Computed values

formula, space group, system, functional, remark, result
CaAuIn, "Pnma, No. 62", "r2SCAN structure, axes b < a < c", LAK, -, average carrier speed at the Fermi level 6.64 ×10⁵ m/s
"dissociative electron ionisation of an isolated GaBr₃ molecule into GaBr₂⁺, atomic bromine and 2 outgoing electrons", -, -, r²SCAN-D4//ωB97X-D3(BJ), not checked against measurements, "E_th (thermochemical, 0 K) 11.41 eV"
amorphous 2:1:2 indium-gallium-zinc oxide, -, "O atom (neighbours Ga at 1.85 Å (which has 4 O), Ga at 1.93 Å (5 O), In at 2.23 Å (5 O); 2.57 Å from the defect) at an O vacancy (charge 0; the missing O was bonded to 1 In, 1 Ga and 1 Zn; nearest metals Zn at 1.7 Å, In at 1.8 Å, Ga at 2.4 Å, Zn at 2.9 Å and In at 3.2 Å)", r²SCAN ΔSCF, not checked against measurements; a learned potential made the glass, O 1s core-level binding energy shift relative to the O average in the defect-free film 0.05 eV
amorphous 1:3:2 indium-gallium-zinc oxide, -, "O atom (bonded to 3 Ga and 1 Zn at 1.86 to 2.38 Å), defect-free, quenched sample 3", DFT-r2SCAN, such values missed their lab check; a learned potential made the glass, ¹⁷O quadrupolar coupling constant C_Q 3.31 MHz; asymmetry parameter η of the electric field gradient tensor 0.53
B1 MgO, -, "germanium atom occupying a magnesium lattice site, in its lowest form at each charge", DD-r²SCAN, not checked against measurements, "defect relaxation volume for q = 0 9.6 Å³; slope of the defect formation energy versus biaxial strain in the (001) plane (tensile positive) for charge state 0 -151 meV/%; slope of defect formation energy vs. axial tensile strain, uniaxial stress in the [110] direction, q = 0 -71 meV/%"
gaseous TaCl3(NEtMe), -, name: trichloro(ethylmethylamido)tantalum, ωB97X-D3(BJ), -, max. Hirshfeld spin on any one Cl atom 0.06; NEtMe spin population (Hirshfeld) 0.05
ZB Al₀.₆₇Sc₀.₃₃N containing 16.7% gallium (cation basis), -, "stress-free, one quasi-random Al24Sc16Ga8N48 cell", DFT (LDA), -, a-axis lattice constant 4.514 Å
"methylated amorphous SiO₂ as a model for SiOCH, with 2.8 Si–CH₃ nm⁻² and 1.4 OH nm⁻²", -, "tricarbonyl(trimethylenemethane)ruthenium adsorbed on a full inhibitor layer of tris(dimethylamino)(methyl)silane (bound by SiMe(NMe2)3 + H* → SiC5H15N2* + C2H7N; 0.7 per nm²), 1.45 nm² cell", optB88-vdW//r²SCAN+rVV10, not checked against measurements; one patch of a glass that a learned potential made; the slab may have a lower form, "molecular adsorption energy, E(surface + molecule) − E(surface) − E(molecule) -0.77 eV"
a shorted capacitor of tetragonal (P4mm) PbTiO3 (001) between Pt(001) electrodes, -, "17 cation planes thick, ending in TiO2, fcc Pt strained to fit the film, abrupt single-domain model, with Sn in place of all the outermost cations at its top interface, polarized away from the top interface, planes counted from the interface that the polarization points away from", r²SCAN+rVV10, not checked against measurements, average atoms-in-molecules (AIM) charge per cation in cation layer 7 2.29 e; average atoms-in-molecules (AIM) charge per cation in cation layer 8 1.43 e; average atoms-in-molecules (AIM) charge per cation in cation layer 9 2.29 e; average atoms-in-molecules (AIM) charge per cation in cation layer 10 1.43 e; average atoms-in-molecules (AIM) charge per cation in cation layer 11 2.29 e; average atoms-in-molecules (AIM) charge per cation in cation layer 12 1.43 e
the gas-phase reaction MoEt4 → MoHEt3 + C2H4, -, -, ωB97M(2)//PBE0-D3(BJ), not checked against measurements, reaction enthalpy at 298 K 127.1 kJ mol⁻¹
amorphous gallium zinc oxide with an atomic Ga:Zn ratio of 5:1, -, "H atom (of a hydroxyl; nearest O at 0.979 and 1.90 Å; its O has Ga at 1.82 Å (which has 4 O), Ga at 1.97 Å (6 O)) at interstitial H (charge +1; as a hydroxyl; nearest metals Ga at 2.3 Å, Ga at 2.4 Å, Ga at 2.5 Å, Ga at 2.5 Å and Ga at 3.1 Å)", LAK on r²SCAN geometries, "such values missed their lab check, which had only other elements; a learned potential made the glass", nuclear quadrupole coupling constant C_Q of ²H 0.240 MHz; asymmetry parameter η of the electric field gradient tensor 0.11
"dissociative electron ionisation of an isolated NiClBr molecule into NiCl⁺, atomic bromine and 2 outgoing electrons", -, -, ωB97M-V//ωB97X-D3(BJ), not checked against measurements, "E_th (thermochemical, 0 K) 12.31 eV"
interstitial hydrogen near the interface between amorphous Al₂O₃ and the underlying amorphous InGaZn₄O₇, -, "1.2 Å into the amorphous InGaZn4O7 from interface 1, bonded to 1 O at charge +1, bonded to 1 In at charge -1, Fermi level at the VBM of amorphous InGaZn4O7, against H2 molecules", DFT-r2SCAN, one site in one model; its depth differs with its charge; not checked against measurements, E_f (q = +1) -1.71 eV
fluorinated β-Ga₂O₃(010) with 11.6 F/nm², -, "reaction Ga* + 3 F* + 2 CH4(g) → Ga vacancy + GaF(CH3)2(g) + 2 HF(g) at a top Ga atom (originally bonded to 3 F and 2 O), 1.37 nm² cell", RPBE//r²SCAN+rVV10, "r2SCAN+rVV10 missed its lab check on which materials etch; the surface is metastable, as it has a lower form", "overall reaction energy, normalized per atom removed 3.72 eV"
diamond cubic Si, Fd-3m, "Te on Si's site next to a vacancy of Si, charge +1, spin 1/2, about Cs symmetry, nucleus: Si with 4 Si at 2.35 to 2.36 Å, 3.83 Å from the atom with the most spin, mean of 2 alike", DD-PBE0 on HSE06 geometries, the isotropic part lacks core polarization, isotropic hyperfine constant a(²⁹Si) -24.7 MHz; anisotropic HF interaction constant b for ²⁹Si (defined by A∥ = a + 2b) -4.95 MHz
"F* + H₂* → HF* + H* on PtSi(011) (Si termination, cell axes b < a < c)", -, -, RPBE//rev-vdW-DF2, -, E_act vs. separately adsorbed reactants 1.77 eV
clean monoclinic HfO₂(-111) slab, -, "C atom (bonded to O and Mo; one of 5 alike) of intact adsorbed Mo(CO)6, coverage 0.76 per nm²", r²SCAN+rVV10, -, d_C-O 1.14 Å; d_C-Mo 2.09 Å; vertical offset Δz from the highest non-H atom of the pre-adsorption surface 4.1 Å
reaction TiBr4* + Si* → TiBr3* + SiBr* on Si-terminated C49-TiSi2(021) (axes a < c < b), -, -, harmonic transition-state theory on optB88-vdW//rev-vdW-DF2, "the same calculation in rev-vdW-DF2 missed its lab check on barriers; the path may rise further; only an estimate, as no saddle converged", "common logarithm of the rate constant of the forward reaction in s⁻¹ per site, at 200 °C and unit coverages 9.2; common logarithm of the rate constant of the forward reaction in s⁻¹ per site, at 300 °C and unit coverages 9.7; common logarithm of the rate constant of the forward reaction in s⁻¹ per site, at 400 °C and unit coverages 10.0"
AbA BcB-stacked Janus bilayer WSSe (S-W-Se/Se-W-S), -, "sites lettered from the bottom, anions in capitals", rev-vdW-DF2, not checked against measurements, calculated energy band gap 1.43 eV
the gas-phase ion-pair formation e⁻ + GaEtCl → GaCl⁻ + C2H5⁺ + e⁻, -, -, r²SCAN-D4//ωB97X-D3(BJ), not checked against measurements, "E_th (thermochemical, 0 K) 8.65 eV"
monoclinic (P21/c) Hf0.5Zr0.5O2 with Ge on 25% of the cation sites, -, "stress-free, one quasi-random Hf12Zr12Ge8O64 cell", r²SCAN+rVV10, not checked against measurements; the monoclinic phase is strongly distorted, B_H 182 GPa; shear modulus G (VRH) 68 GPa
6-layer stack of InSe in AbbA BccB AbbA BccB AbbA BccB stacking, -, "sites lettered from the bottom, anions in capitals", r²SCAN+rVV10, not checked against measurements, "valence band maximum with respect to the top-side vacuum level, at 0.07 of the Γ→K distance -5.642 eV; projected weight of the highest-energy valence band state on layer 1 from the bottom 7 %; projected weight of the highest-energy valence band state on layer 2 from the bottom 17 %; projected weight of the highest-energy valence band state on layer 3 from the bottom 26 %; projected weight of the highest-energy valence band state on layer 4 from the bottom 26 %; projected weight of the highest-energy valence band state on layer 5 from the bottom 18 %"
reaction cyclo[CCCHCHCHCH]* → CCHCHCHCHC* on Si-terminated TiSi(210) (axes b < c < a), -, -, rev-vdW-DF2, not checked against measurements, "surface reaction energy ΔE, each adsorbate in its own cell -0.08 eV"
solution reaction H₂O + Sn(OH)₂(CH₃)(OSn(OH)₃) → Sn(OH)₃(CH₃) + Sn(OH)₄ (solvent: water), -, "undissociated molecules at 1 mol/L in pure water, no explicit solvent", DLPNO-CCSD(T)/CBS//B3LYP-D4 plus ωB97M-V/SMD solvation, checked against only a few measurements, Gibbs free energy of reaction at 25 °C -2.0 kJ mol⁻¹
β-Ga₂O₃:Hf (C2/m) with [Hf] = 3.2×10²¹ cm⁻³ (8.33% of the Ga sites), -, "periodic array of neutral dopants, site beside 6 O, at the undoped r2SCAN lattice, no spin-orbit coupling", DFT-r2SCAN, not checked against measurements, number of conduction electrons per impurity atom 1
elementary step Cu(P(CH₃)₃)* ⟶ Cu* + P(CH₃)₃* on Al-terminated θ-phase CuAl₂(001), -, -, optB88-vdW//rev-vdW-DF2, this method puts whole depositions too far uphill; the surface itself rearranges, "surface reaction energy ΔE, each adsorbate in its own cell 0.45 eV"
"SiH₃/H/Si₀.₅Ge₀.₅(100)-(2×1) with 1 ML H, i.e. one H per surface dimer atom", -, "coverage 0.82 per nm², intact", r²SCAN+rVV10, "not checked against measurements; one random arrangement of the alloy; at best metastable, as a reacted form is lower in r2SCAN+rVV10; a bond of the surface opens", adsorption energy E_ads (negative = exothermic) -0.92 eV
YAG (Y₃Al₅O₁₂), -, chlorine atom occupying an oxygen lattice site, DD-RSH-CAM, a lower state may be missing; a further charge may be stable; this method missed its lab check, highest thermodynamically stable charge state 1 e
dissociation of adsorbed SiH₃ into adsorbed SiH₂ and H on Ru(10-11), -, -, r²SCAN+rVV10//rev-vdW-DF2, the same calculation in rev-vdW-DF2 missed its lab check, barrier height from the adsorbed reactant to the transition state 0.06 eV
wurtzite AlN with Gd on 8.33% of the cation sites, -, "(0001) film at 0% biaxial strain, one quasi-random Al44Gd4N48 cell", r²SCAN+rVV10, not checked against measurements, a-axis lattice constant 3.169 Å; c-axis lattice constant 5.035 Å
gas-phase dissociative electron attachment e⁻ + GaHEt2 → GaEt2 + H⁻, -, -, B2GP-PLYP-D3(BJ)//ωB97X-D3(BJ), not checked against measurements, "E_th (thermochemical, 0 K) 2.81 eV"
regular silicon-silicon bond near the interface of SiO₂ with (001) silicon (structural model 3), -, "1.6 Å into the Si from interface 1, total charge 0, reaction: Si-Si + H2 → Si-H + H-Si", RPBE + transition-state theory with a kT/h prefactor, one path at one site in one model; the reactants have a lower arrangement; not checked against measurements, "order of magnitude, log10(k/s⁻¹), of the forward rate with zero-point vibrational energy correction at 125 °C -5.0; order of magnitude, log10(k/s⁻¹), of the forward rate with zero-point vibrational energy correction at 400 °C 2.5"